DFT results

[r²SCAN] ZrKCsF6 in F-43m: calculated smallest direct gap = 7.83 eV
[isotropic Eliashberg theory in r²SCAN] PbSc2C in P6_3/mmc: r2SCAN-based critical temperature within the isotropic Migdal–Eliashberg formalism = 0.0 K